Computed values

[optB88-vdW//rev-vdW-DF2] the reaction Ni(EtCp)* → Ni(cyclo[C(CHCH3)CHCHCHCH])* + H* on Ni/Si-terminated NiSi(010) (axes b < a < c) (remark: this method puts whole depositions too far uphill; a bond is so stretched that an adsorbate may be little more than its pieces): reaction energy with each species adsorbed separately = -0.39 eV
[rev-vdW-DF2] CH₃CH(CH₃)NCHCH* dissociation to CH₃CH(CH₃)N* + C₂H₂* on Ni₂Al₃(10-11)-Al (remark: not checked against measurements): reaction energy with each species adsorbed separately = -0.52 eV
[optB88-vdW//rev-vdW-DF2] step in which adsorbed CHCHCCCHCHCC and adsorbed O react to give adsorbed CCHCCCHCHCC and adsorbed OH on Rh(100) (remark: not checked against measurements): reaction energy with each species adsorbed separately = 0.14 eV
[r2SCAN+rVV10//rev-vdW-DF2] bond scission of adsorbed CH₄ that gives CH₃* and H* on iridium (100) (remark: not checked against measurements): reaction energy with each species adsorbed separately = -0.62 eV
[r2SCAN+rVV10//rev-vdW-DF2] CH₂NH₂* fragmentation step giving CH₂* + NH₂* on a RuAl(110) slab with an Al/Ru mixed termination (remark: not checked against measurements; the slab's lower magnetic state isn't used): reaction energy with each species adsorbed separately = -0.45 eV
[RPBE//rev-vdW-DF2] elementary step SiH₄(ad) → SiH₃(ad) + H(ad) on acac-modified Mo(110) (ligand density 1.7 nm⁻²), 1.75 nm² cell, acac: acetylacetonate (remark: not checked against measurements; the layer rearranges into a higher form than its reference, and a lower one may exist; an adsorbed state may be short-lived; it may split as it lands; the search may have missed a lower arrangement of the layer): reaction energy with each species adsorbed separately = -0.70 eV
[PBE0-D3(BJ) on r2SCAN+rVV10 geometries] Zr₂Al₂O₇ in non-crystalline form, reaction Al-O + H2 → Al-H + H-O of one molecule with one Al-O bond, at one 1.81 Å bond picked for a low transition state, with the attacked Al bonded to 5 O, and the leaving O to 1 Al and 2 Zr at angles of 101° and 125° to the bond (remark: the same calculation in r2SCAN+rVV10 missed its lab check on reaction energies; a learned potential made the glass; other bonds change too; the search is unsure in glasses with a metal; the attacked bond doesn't fully break): reaction energy relative to the gas-phase molecule and the pristine glass (negative = exothermic) = 0.80 eV
[RPBE//rev-vdW-DF2] dissociation of adsorbed NiCl₂ into adsorbed NiCl and Cl on Al/Ni-terminated NiAl(110) with 12.8 preadsorbed Al atoms per nm², 0.94 nm² cell (remark: this method puts whole depositions too far uphill; it may split as it lands; the surface itself rearranges): reaction energy with each species adsorbed separately = -0.05 eV
[RPBE//rev-vdW-DF2] bond scission of adsorbed CH₃C(CH)NH₂ that gives CH₃C(C)NH₂* and H* on platinum (111) (remark: not checked against measurements): reaction energy with each species adsorbed separately = -0.56 eV
[optB88-vdW//rev-vdW-DF2] reaction Me-amd* + HI* → HMe-amd* + I* on Co(0001), HMe-amd: N,N'-dimethylacetamidine, Me-amd: N,N'-dimethylacetamidinate (remark: not checked against measurements): reaction energy with each species adsorbed separately = -1.62 eV
[HSE06-D3(BJ)//r2SCAN+rVV10] clean, dimer-reconstructed Si₀.₅Ge₀.₅(100) with buckled dimers in a p(2×2) cell, etch step (*Ge)2(*SiF)GeF → the surface without it + GeF2(g) (GeF2 leaving, with its neighbour's F; once the site has reacted with 1 F2), 1.22 nm² cell (remark: not checked against measurements; for the first to leave a perfect terrace; it's only for a move to another site; one random arrangement of the alloy; other bonds change too): reaction energy to the pre-desorption adsorbed state = 3.79 eV
[RPBE//r2SCAN+rVV10] Ru(10-10) + 6.5 Cl nm⁻² (terrace), etch step *RuCl3 + *Cl → RuCl4(g) (the Ru is an adatom, and takes Cl from the terrace), 0.92 nm² cell (remark: not checked against measurements; a structure isn't fully relaxed; its electronic state is in doubt; r2SCAN+rVV10's magnetism here may be an artefact; the open-shell product is less sure): reaction energy to the separated products = 2.60 eV, desorption energy of the volatile product = 2.29 eV
[rev-vdW-DF2] reaction Ni(CH3N(CH3)CH2C(CH3)O)(dmap)* → Ni(dmap)* + CH3N(CH3)CH2C(CH3)O* on Ni(111), dmap: 1-dimethylamino-2-propoxide (remark: this method puts whole depositions too far uphill): reaction energy with each species adsorbed separately = 0.13 eV
[rev-vdW-DF2] AlH₂_ads + CuCl_ads → AlH₂Cl_ads + Cu_ads on mixed Al/Cu-terminated θ-CuAl₂(101) (remark: this method puts whole depositions too far uphill): reaction energy with each species adsorbed separately = -0.25 eV
[r2SCAN+rVV10//rev-vdW-DF2] reaction Zr(MeCp)(CH3)* → Zr(MeCp)* + CH3* on Si-terminated ZrSi2(021) (axes c < a < b) (remark: this method puts whole depositions too far uphill): reaction energy with each species adsorbed separately = -1.23 eV
[RPBE//rev-vdW-DF2] elementary step *MoO(OH)Br₂ → *MoO₂Br₂ + *H on tetragonal-phase MoSi₂(110) with mixed Mo/Si termination (remark: this method puts whole depositions too far uphill): reaction energy with each species adsorbed separately = 0.02 eV